Simulation summary

With HSE06 ΔSCF, we obtain for a Hf atom (bonded to 6 O at 2.03 to 2.22 Å; 4.9 Å from the defect's centre; 3.2 Å into the amorphous HfO2 from the interface) at interstitial O (charge 0; 0.7 Å into the amorphous SiO2 from the interface) in a stack of amorphous SiO2 capped with amorphous HfO2 (remark: atoms' shifts narrowly missed their lab check; one small model of the interface; includes a wider rearrangement of the stack; atoms move off their sites; the frozen core made Hf's shifts 21% too large in test molecules) a core-level Hf 4f binding-energy shift (relative to the mean line inside the amorphous HfO2 without the defect) of 0.69 eV.